Computed values

| compound | symmetry | case | theory | remark | electron affinity [eV] |
|---|---|---|---|---|---|
| tetragonal InScYN₃ | P4/nmm, No. 129 | (100) surface plane, d_slab = 6.6 Å | hybrid DFT (HSE06) | - | 2.71 |
| rhombohedral Sn₂Ge₃SeTe₄ | R3m, No. 160 | (112̄0) surface plane, d_slab = 6.5 Å | r²SCAN+rVV10 | doubtful: the cell's symmetry or starting geometry may have kept it from a lower structure | 4.26 |
| orthorhombic In₃N₂P | Imm2, No. 44 | (100) surface plane, d_slab = 7.4 Å | HISS | - | 4.11 |
| trigonal LuLiTe₂ | P3̄m1, No. 164 | (112̄0) surface plane, d_slab = 6.3 Å | HSEsol | - | 3.51 |
| rhombohedral ScInO₃ | R3m, No. 160 | (112̄0) surface plane, d_slab = 6.8 Å | DFT (r2SCAN) | - | 3.44 |
| rhombohedral NbPo₂H | R3m, No. 160 | two-dimensional structure, 2 monolayers | MS-B86bl | - | 3.38 |
| tetragonal GaIn₄As₅ | I4̄m2, No. 119 | (100) surface plane, d_slab = 6.4 Å | DFT (r2SCAN) | - | 4.50 |
| rhombohedral LuH₂Br | R3̄m, No. 166 | two-dimensional structure, 1-layer slab | r²SCAN+D4+SOC | - | 3.01 |